Calculated properties

According to PBEsol ΔSCF on r2SCAN+rVV10 geometries, a W atom (in F5W; bonded to 5 F, and to 3 Pd of the surface) of the adsorbed product of the step WF6 → WF5* + F* on bare Pd(111) slab (adsorbed at a surface density of 0.95 × 10¹⁴ per cm²) (remark: its lab check passed, but had no case like this; its calibration, in a metal, may not carry over; the product may have lower forms; less sure for a transition metal in a compound) has a core-level W 4f7/2 binding energy (from the Fermi level, calibrated to one measured line) of 34.07 eV.
According to HSE06, Cu on Nb's site in ferroelectric LiNbO3 in R3c has a distance from the Cu atom to its nearest neighbour, O (charge -3) of 1.97 Å, a displacement of the Cu atom from the lattice site (charge -3) of 0.07 Å, a distance from the Cu atom to its nearest neighbour, O (charge -4) of 2.05 Å and a displacement of the Cu atom from the lattice site (charge -4) of 0.06 Å.
At the LAK on r2SCAN+rVV10 geometries level, Te-site-doped 2H-MoTe₂ (P63/mmc) with an atomic ratio N/(Te + N) of 1.56% (4.1×10²⁰ cm⁻³) (layered bulk, neutral dopants in a periodic supercell, undoped r2SCAN+rVV10 lattice parameters, without SOC) (remark: not checked against measurements; the valence band edge is ill-defined) shows a shift on doping of the lowest level into which the valence band edge splits (minority spin) of -0.239 eV, a spectral weight of the lowest level into which the valence band edge splits (minority spin) of 46 %, a shift on doping of the second-lowest level into which the valence band edge splits (minority spin) of 0.339 eV and a spectral weight of the second-lowest level into which the valence band edge splits (minority spin) of 49 %.
At the transition-state theory on r2SCAN+rVV10 level, the reaction O-InMe2* + tBuOH → O-InMe(OtBu)* + CH4 (co-reactant's ligand exchange; following O-H* + InMe3 → O-InMe2* + CH4; the grafted In is bonded to one O and one OH of the surface) on α-cristobalite SiO₂(101) with a single-silanol density of 4.9 nm⁻² (A_cell = 1.63 nm²) (remark: this method missed its lab check on barriers) shows a log10 of the rate constant of crossing the barrier in s⁻¹ (from the adsorbed state, 100 °C) of -1.6, a log10 of the rate constant of crossing the barrier in s⁻¹ (from the adsorbed state, 200 °C) of 1.5, a log10 of the rate constant of crossing the barrier in s⁻¹ (from the adsorbed state, 300 °C) of 3.6 and a log10 of the rate constant of crossing the barrier in s⁻¹ (from the adsorbed state, 400 °C) of 5.1.
According to r2SCAN, a Ge dangling bond back-bonded to three Si atoms near the SiO₂/relaxed Si₀.₇₅Ge₀.₂₅(001) interface (0.5 Å into the Si0.75Ge0.25 from interface 2, total charge 0, reaction: Ge-H → bare Ge + H in a nearby bond) (remark: one path at one site in one model; more than one step, with one saddle converged; the same calculation in HSE06 missed its lab check) has a forward barrier of 2.24 eV.
According to G0W0@ωB97X-D3(BJ)//ωB97X-D3(BJ), gaseous RuCl3 (name: ruthenium trichloride) (remark: not checked against measurements) has a binding energy of occupied level 7 (counted from the highest, with levels of like energy grouped) of 12.0 eV, a binding energy of occupied level 8 (counted from the highest, with levels of like energy grouped) of 12.2 eV, a binding energy of occupied level 9 (counted from the highest, with levels of like energy grouped) of 12.6 eV, a binding energy of occupied level 10 (counted from the highest, with levels of like energy grouped) of 12.6 eV, a binding energy of occupied level 11 (counted from the highest, with levels of like energy grouped) of 13.0 eV and a binding energy of occupied level 12 (counted from the highest, with levels of like energy grouped) of 13.6 eV.
According to DD-r2SCAN, the (Ta_Hf + Al_Hf) complex in polar orthorhombic HfO₂ in Pca2₁ (lowest-energy configuration for each charge state) (remark: not checked against measurements) has a transition level above valence band (0/-1) of 5.38 eV, a pressure coefficient of the transition level's height above the valence band (0/-1) of 19 meV/GPa and a pressure coefficient of the transition level's depth below the conduction band (0/-1) of -8 meV/GPa.
At the PBEsol on HSE06 geometries level, the (Vac_O + W_Hf) complex in HfZrO₄ in Pc (polar orthorhombic phase, Hf and Zr in alternate (001) planes, charge +3, spin 1/2, on the O site with 2 Hf and 2 Zr at a mean 2.19 Å, about C1 symmetry, nucleus: Zr with 7 O at 2.03 to 2.32 Å, 3.4 Å from the atom with the most spin) (remark: hardly checked against measurements for such a metal; the isotropic part is numerically unsure by about 3 MHz; the isotropic part lacks core polarization) shows an isotropic ⁹¹Zr hyperfine coupling a of -29.4 MHz.
According to RPBE on r2SCAN geometries, B_Mo substitutional defect in amorphous Mo₂C (site-averaged) (remark: not checked against measurements; a learned potential made the glass) has a substitution energy (against bulk B and bulk Mo) of 0.82 eV.
According to r2SCAN, an In atom (bonded to 5 O and 1 H; to 6 O without the defect; 2.08 Å from the defect) at an O vacancy holding one H (charge +1; as H on metal; the missing O was bonded to 2 In and 2 Zn; nearest metals Zn at 2.0 Å, In at 2.1 Å, Zn at 2.1 Å, In at 2.5 Å and Zn at 2.9 Å) in amorphous indium zinc oxide with an atomic In:Zn ratio of 1:2 (remark: such values missed their lab check, which had only other elements; a learned potential made the glass) has a quadrupole coupling C_Q of ¹¹⁵In of 146 MHz and a field-gradient asymmetry η of 0.48.
At the PBEsol on rescaled r2SCAN geometries level, an unsupported nanowire of diameter 0.48 nm with its axis along [101̄0], made of Cu₂Al₃ in P3̄m1 (Al₅Cu₄ per period, 9 atoms in total) (remark: this method missed its lab check on elements' work functions; partly reconstructed from the ideal cut) shows a work function of 4.17 eV.
At the TASK level, oxygen vacancy near the a-La₂O₃/a-HfO₂ interface (d = 2.2 Å from interface 2 into a-HfO₂, local coordination 4 × Hf) (remark: one site in one model; the same calculation in HSE06 missed its lab check) shows an effective correlation energy U (charge 0) of 0.84 eV and an effective correlation energy U (charge -1) of 0.06 eV.